Calculated properties

IrRh2In3(010) surface (Cmmm, no. 65), 19.7-Å-thick slab by GGA-PBEsol => work function 4.74 eV
La4Ag3Sn (I4/mmm) by PET-OMat-S (machine-learned potential) (remark: without LO-TO splitting) => highest zone-center phonon 126 cm⁻¹
Pt4CuGa(110) surface (C2/m, no. 12), 10.8-Å-thick slab by HSE06 hybrid DFT => work function 4.80 eV
SrCa5Mg4 (P4/mmm, no. 123) by SevenNet-l3i5 (machine-learned potential) => shear modulus (Hill average) 8.60 GPa, Young's modulus (Hill average) 22.64 GPa, elastic constant C11 27.45 GPa, elastic constant C12 16.34 GPa, elastic constant C13 18.22 GPa, elastic constant C33 25.22 GPa
AcCN2F (P21/m) by r2SCAN+SOC => computed band gap 3.92 eV
CaTl2I4 (C2/m, no. 12) by SevenNet-l3i5 (machine-learned potential) => lowest optical phonon at the zone centre (negative if imaginary) 22.16 cm⁻¹
Ca2BiSbO6 (R-3, no. 148) by GGA-PBEsol => mean electronic relative permittivity 4.993, long-wavelength refractive index (mean over directions) 2.234
SrLaAu3 (Cmcm, no. 63) by HSE06 hybrid DFT (remark: doubtful: it includes the strain energy of another functional's geometry) => formation energy -0.76 eV per atom
Pb8S5Se3 (Cm, no. 8) by GGA-PBEsol => formation energy -0.55 eV per atom
In2Ga2P3As (Cm, no. 8), substitutional cadmium impurity at the indium site (CdIn) (next to 4 P), 1/8 substitution by r2SCAN meta-GGA => substitution energy 1.01 eV
Hf3RhPd2Al3(10-10) surface (P-62m, no. 189), 18.6-Å-thick slab by r2SCAN+D3(BJ)-ATM => surface energy 2.33 J/m²
CrRh2Sn (I4/mmm, no. 139), substitutional indium impurity at the tin site (InSn), 1/8 substitution by r2SCAN meta-GGA => density of states within about 0.4 eV of the Fermi level 0.525 states/eV per atom, spin polarisation near the Fermi level 0.32 %, net spin moment of the cell 0.168 μB, largest spin moment on one atom 3.213 μB
ScInSb6Se8Te4, 2D sheet by HSE06 hybrid DFT (remark: doubtful: it includes the strain energy of another functional's geometry) => energy of mixing from ScSb3Se4Te2 and InSb3Se4Te2 as such sheets 2.157 meV/atom
CsAuF6 (R-3), (11-20) surface, 4.0 Å film by optB88-vdW (remark: doubtful: it includes the strain energy of another functional's geometry) => surface energy 0.24 J/m²
YAB (YAl3B4O12) (R32), Zn substituting for Al, 1 in 6 by GGA-PBEsol => net spin moment of the cell 1 μB, largest spin moment on one atom 0.104 μB
CoPTe (Pbca, no. 61) by r2SCAN meta-GGA => elastic Debye temperature 477.3 K
CoPdPt7 (Fmm2) by GGA-PBEsol => density of states within about 0.4 eV of the Fermi level 1.312 states/eV per atom, spin polarisation near the Fermi level -26.51 %, largest spin moment on one atom 2.085 μB
In2Ga3P4As (Imm2), (100) surface, 6.0 Å film by HSE06 hybrid DFT => computed band gap 0.85 eV
Sr2SCl2 (C2/m, no. 12) by r2SCAN+D3(BJ) => shear modulus (Hill average) 11.83 GPa, Young's modulus (Hill average) 30.02 GPa, Poisson's ratio (Hill average) 0.269
Ta3Mo5 (Im-3m, no. 229), neutral hydrogen at an interstitial site (H_i), tantalum-rich, 32 atoms/cell by r2SCAN+D3(BJ)+SOC => formation energy 0.04 eV
TaRuCoZn (F-43m, no. 216), substitutional platinum impurity at the ruthenium site (PtRu), 1/8 substitution by MACE-MPA-0 (machine-learned potential) => substitution energy -0.35 eV
Ti2V3W (R-3m, no. 166) by r2SCAN meta-GGA => volume 15.3 Å³ per atom
Sr2In4O7N (Pma2, no. 28), mid pair by r2SCANh (remark: doubtful: a label or description may not fit the structure that was computed) => computed widest gap near the Fermi level 1.501 eV, computed gap between filled and empty levels 1.501 eV
La2Au4Al3Si (P-4m2), Zn substituting for Au (site 1 of 3), 1 in 16 by HISS => density of states within about 0.4 eV of the Fermi level 0.360 states/eV per atom
HfTiN2 (P63/mmc), (11-20) surface, 7.7 Å film by GGA-PBEsol => work function 3.47 eV
Ta2PdSe6 (C2/m, no. 12), substitutional sulfur impurity at the selenium site (SSe) (site 2 of 3), 1/18 substitution by HSE06+D3(BJ) => density of states within about 0.4 eV of the Fermi level 0.111 states/eV per atom
Sb4Se3Te3(010) surface (Immm, no. 71), 12.1-Å-thick slab by HSE06 hybrid DFT => work function 4.26 eV
Ti5Sn3 (P6_3/mcm, no. 193), substitutional cadmium impurity at the tin site (CdSn), 1/12 substitution by BEEF-vdW (remark: doubtful: it includes the strain energy of another functional's geometry) => substitution energy 1.42 eV
Pt5ZnAs (P4/mmm), neutral B interstitial, 28-atom cell by HISS => density of states within about 0.4 eV of the Fermi level 0.167 states/eV per atom
HfSn2PtSe8 (Cm, no. 8) by r2SCAN+D3(BJ) => hole mass (harmonic mean over directions) 0.537 m_e
CdSb2 (P-3m1) by GGA-PBEsol => lowest optical phonon at the zone centre (negative if imaginary) 95.13 cm⁻¹
Fr2LiInCl6 (Fm-3m, no. 225), neutral chlorine monovacancy (VCl), 30-atom simulation cell by HSE06 hybrid DFT => computed widest gap near the Fermi level 2.127 eV, computed gap between filled and empty levels 1.094 eV, net spin moment of the cell 1 μB, largest spin moment on one atom 0.302 μB